First-principles data

When triclinic C$_{8}$H$_{8}$O$_{2}$S$_{2}$ (P-1, no. 2) is calculated with rVV10 (remark: doubtful), the hole mass (harmonic mean over directions) is 3.011 m_e. When cubic KVCl$_{6}$ (F-43m, no. 216) is calculated with DFT-r2SCAN (remark: doubtful), the hole mass (harmonic mean over directions) is 1.607 m_e. When tetragonal Rb$_{2}$TiWN$_{4}$ (I-4, no. 82) is calculated with LAK, the hole mass (harmonic mean over directions) is 0.722 m_e. We ran LMBJ on orthorhombic ordered Hg$_{0.5}$Zn$_{0.5}$Se (Pmc2$_{1}$, no. 26) and found that its hole mass (harmonic mean over directions) is 0.332 m_e. When monoclinic Na$_{2}$AuGaF$_{6}$ (C2/m, no. 12) (+1% biaxial strain in the (100) plane) is calculated with GLLB-SC (remark: doubtful), the hole mass (harmonic mean over directions) is 7.869 m_e. When orthorhombic ordered Mg$_{0.25}$Cd$_{0.25}$Zn$_{0.5}$Te (Amm2, no. 38) is calculated with DFT-r2SCAN, the hole mass (harmonic mean over directions) is 0.281 m_e. We ran DFT-r2SCAN on tetragonal BaAl$_{2}$HfO$_{6}$ (I-42m, no. 121) and found that its hole mass (harmonic mean over directions) is 1.023 m_e. We ran rVV10 on triclinic C$_{22}$H$_{12}$S$_{2}$ (P1, no. 1) and found that its hole mass (harmonic mean over directions) is 2.035 m_e. We ran DFT-r2SCAN on PbZrO3 (Amm2) (+1.5% uniaxial strain along [001]) and found that its hole mass (harmonic mean over directions) is 0.622 m_e, its energy relative to the unstrained cell is 1.411 meV/atom and its uniaxial stress, positive in tension is 2.034 GPa. When SnO (Pca21) is calculated with LAK, the hole mass (harmonic mean over directions) is 0.846 m_e and the median energy of the optical transitions is 4.655 eV. When trigonal Mg$_{3}$Cd$_{2}$BeSe$_{6}$ (P3m1, no. 156) is calculated with SG4, the hole mass (harmonic mean over directions) is 0.400 m_e, the shear modulus (Hill average) is 13.91 GPa, the Young's modulus (Hill average) is 38.29 GPa, the elastic constant C11 is 66.98 GPa and the elastic constant C12 is 42.25 GPa. When tetragonal CClN (I4mm, no. 107) (at 3 GPa) is calculated with vdW-DF3-opt1, the hole mass (harmonic mean over directions) is 1.169 m_e. We ran DFT-PBEsol on orthorhombic LaYO$_{3}$ (Imma, no. 74) (-1% biaxial strain in the (100) plane) (remark: doubtful) and found that its hole mass (harmonic mean over directions) is 1.053 m_e. When Au2CdSiS4 (I-42m) is calculated with MN15-L, the hole mass (harmonic mean over directions) is 0.397 m_e. We ran MGGAC on monoclinic Ag$_{2}$CaCl$_{4}$ (C2/m, no. 12) (remark: doubtful) and found that its hole mass (harmonic mean over directions) is 1.606 m_e. We ran DFT-r2SCAN on monoclinic ordered AlTa$_{0.5}$Nb$_{0.5}$O$_{4}$ (Cm, no. 8) and found that its hole mass (harmonic mean over directions) is 2.775 m_e. When triclinic Ag$_{2}$HgSiSeTe$_{3}$ (P1, no. 1) is calculated with MGGAC (remark: doubtful), the hole mass (harmonic mean over directions) is 0.522 m_e. We ran DFT-r2SCAN on monoclinic ordered Mg$_{0.5}$Cd$_{0.5}$S$_{0.75}$Se$_{0.25}$ (C2, no. 5) and found that its hole mass (harmonic mean over directions) is 0.565 m_e and its energy relative to the Amm2 order is 0.237 meV/atom. We ran SCAN on orthorhombic BiMoN$_{3}$ (Ama2, no. 40) (+2% uniaxial strain along [100]) and found that its hole mass (harmonic mean over directions) is 0.472 m_e. We ran TASK on monoclinic C$_{8}$H$_{4}$As$_{2}$ (P2$_{1}$/c, no. 14) and found that its hole mass (harmonic mean over directions) is 1.901 m_e. When tetragonal ordered Sr$_{2}$Zn$_{0.5}$Cd$_{0.5}$Sn$_{2}$OS$_{6}$ (P-4, no. 81) (on the lattice of Sr4ZnCdGe4O2S12) is calculated with DFT-HSE06 (remark: doubtful), the hole mass (harmonic mean over directions) is 0.632 m_e. When Pb2GeCl6 (R-3m) is calculated with r2SCAN+rVV10, the hole mass (harmonic mean over directions) is 1.641 m_e, the shear modulus (Hill average) is 8.39 GPa, the Young's modulus (Hill average) is 21.88 GPa and the Poisson's ratio (Hill average) is 0.303. When monoclinic C$_{5}$H$_{8}$N$_{4}$O$_{4}$ (Cc, no. 9) (at 4 GPa) is calculated with r2SCAN+D3(BJ), the hole mass (harmonic mean over directions) is 2.550 m_e. When tetragonal K$_{2}$PbTa$_{2}$O$_{7}$ (I4/mmm, no. 139) is calculated with r2SCAN+rVV10, the hole mass (harmonic mean over directions) is 1.111 m_e.